Computed values

hcp Y in P63/mmc, under an applied pressure of 1.5 GPa by DFT (r2SCAN) -> electronic density of states near the Fermi level (within about 0.2 eV) 1.776 states/eV per atom
rock-salt GaP in Fm-3m, under an applied pressure of 1.5 GPa by revTPSS -> electronic density of states near the Fermi level (within about 0.2 eV) 0.517 states/eV per atom, average electron speed at the Fermi level 8.274 10⁵ m/s
monoclinic SnSi3C2Ge2 in Pm, biaxially strained by +0.8% in the (010) plane by GFN1-xTB (tight binding) -> electronic density of states near the Fermi level (within about 0.2 eV) 0.044 states/eV per atom, strain energy per atom 1.609 meV per atom, average in-plane stress (σ_xx + σ_yy)/2 (tensile > 0) 1.829 GPa
rhombohedral GeSb2S4 in R-3m by rVV10 -> electronic density of states near the Fermi level (within about 0.2 eV) 0.429 states/eV per atom
Ti4TeS3 in P-6m2 by PW91 -> electronic density of states near the Fermi level (within about 0.2 eV) 0.668 states/eV per atom
Co2FeGa in Fm-3m by DFT (r2SCAN) -> electronic density of states near the Fermi level (within about 0.2 eV) 0.402 states/eV per atom, average electron speed at the Fermi level 4.876 10⁵ m/s, spin polarisation near the Fermi level -8.79 %, G_VRH 106.8 GPa, E_Hill 272.2 GPa, elastic constant C11 283.3 GPa
HfVN2F2 in Pm, +0.75% shear strain between [100] and [010] by RPBE -> electronic density of states near the Fermi level (within about 0.2 eV) 0.386 states/eV per atom, spin polarisation near the Fermi level 100 %, maximum atom-resolved spin moment 1.052 μ_B
cubic K2TaCl6 in Fm-3m by DFT (PBEsol) -> electronic density of states near the Fermi level (within about 0.2 eV) 0.777 states/eV per atom
Al3Fe in Pm-3m by DFT (r2SCAN) (remark: doubtful) -> electronic density of states near the Fermi level (within about 0.2 eV) 0.663 states/eV per atom, average electron speed at the Fermi level 4.120 10⁵ m/s
rhombohedral CoNiGe4 in R-3m, uniaxially strained by -1% along [0001] by DFT (PBE) -> electronic density of states near the Fermi level (within about 0.2 eV) 0.323 states/eV per atom
rhombohedral Si5Ge3Sn2 in R3m, uniaxially strained by -1.2% along [0001] by DFT (r2SCAN) -> electronic density of states near the Fermi level (within about 0.2 eV) 0.021 states/eV per atom, strain energy per atom 1.712 meV per atom, uniaxial tensile stress (negative in compression) -1.838 GPa
LaCd2 in P6/mmm by SCAN -> electronic density of states near the Fermi level (within about 0.2 eV) 0.719 states/eV per atom, average electron speed at the Fermi level 5.191 10⁵ m/s
rhombohedral Pd3Au3Sn2 in R3m by DFT (PBEsol) -> electronic density of states near the Fermi level (within about 0.2 eV) 0.441 states/eV per atom
ZrSnSe4, 2D form, ΔL/L_0 = +2.4% along the in-plane direction orthogonal to a shortest lattice vector, other dimensions clamped by DFT (PBE) -> electronic density of states near the Fermi level (within about 0.2 eV) 0.207 states/eV per atom, strain energy per atom 3.326 meV per atom, σ_2D (uniaxial, tensile positive) 1.047 N/m
orthorhombic NbMoC2 in Pmm2, under biaxial strain of +1% in the (001) plane, other dimensions fixed by PBEsol+SOC -> electronic density of states near the Fermi level (within about 0.2 eV) 0.652 states/eV per atom, average electron speed at the Fermi level 3.511 10⁵ m/s
tetragonal Pb2NbSnS6 in P4/mmm by DFT (PBE) -> electronic density of states near the Fermi level (within about 0.2 eV) 0.197 states/eV per atom
fluorite-type CoSi2 in Fm-3m, +3% uniaxial strain along [110] by DFT (LDA) -> electronic density of states near the Fermi level (within about 0.2 eV) 0.338 states/eV per atom, average electron speed at the Fermi level 7.451 10⁵ m/s, strain energy per atom 7.283 meV per atom, uniaxial tensile stress (negative in compression) 6.941 GPa
GeSiCSn in Pmm2, at 8 GPa by DFT (r2SCAN) -> electronic density of states near the Fermi level (within about 0.2 eV) 0.231 states/eV per atom, average electron speed at the Fermi level 9.152 10⁵ m/s
In2GaSb3 in P3m1 by DFT (PBEsol) -> electronic density of states near the Fermi level (within about 0.2 eV) 0.045 states/eV per atom
hexagonal Ti4ZnSiC2 in P-6m2 by DFT (r2SCAN) -> electronic density of states near the Fermi level (within about 0.2 eV) 0.419 states/eV per atom
trigonal Mo2Cr2CN3 in P3m1, biaxially strained by +0.5% in the (10-10) plane by DFT (r2SCAN) (remark: doubtful) -> electronic density of states near the Fermi level (within about 0.2 eV) 0.456 states/eV per atom
rhombohedral RuNiSi4 in R-3m by DFT (r2SCAN) -> electronic density of states near the Fermi level (within about 0.2 eV) 0.325 states/eV per atom
hexagonal IrCuAl6 in P-6m2 by DFT (LDA) -> electronic density of states near the Fermi level (within about 0.2 eV) 0.328 states/eV per atom
WRe2 in P-3m1 by DFT (PBEsol) -> electronic density of states near the Fermi level (within about 0.2 eV) 0.877 states/eV per atom
tetragonal Pb2TiNbO6 in P4/mmm by DFT (PBEsol) -> electronic density of states near the Fermi level (within about 0.2 eV) 0.243 states/eV per atom
CdI2-type RhTe2 by r2SCAN+rVV10 -> electronic density of states near the Fermi level (within about 0.2 eV) 0.505 states/eV per atom
NbOS, 2D form by PW91 -> electronic density of states near the Fermi level (within about 0.2 eV) 1.211 states/eV per atom
trigonal GaBSb2 in P3m1 by DFT (PBEsol) -> electronic density of states near the Fermi level (within about 0.2 eV) 0.106 states/eV per atom
orthorhombic TaRuIrCo in Pmmm by DFT (PBEsol) -> electronic density of states near the Fermi level (within about 0.2 eV) 0.866 states/eV per atom, average electron speed at the Fermi level 3.891 10⁵ m/s
orthorhombic Ta3Mo5 in Pmmm, biaxially strained by +3% in the (010) plane by DFT (r2SCAN) -> electronic density of states near the Fermi level (within about 0.2 eV) 0.580 states/eV per atom, strain energy per atom 30.36 meV per atom, average in-plane stress (σ_xx + σ_yy)/2 (tensile > 0) 9.531 GPa
orthorhombic ZrTaTi2Si4 in Cmmm by DFT (PBEsol) -> electronic density of states near the Fermi level (within about 0.2 eV) 0.576 states/eV per atom
γ′-TaCo3 by DFT (PBEsol) -> electronic density of states near the Fermi level (within about 0.2 eV) 0.978 states/eV per atom, average electron speed at the Fermi level 2.591 10⁵ m/s, G_VRH 150.8 GPa, E_Hill 382.4 GPa, elastic constant C11 414.9 GPa, elastic constant C12 204.2 GPa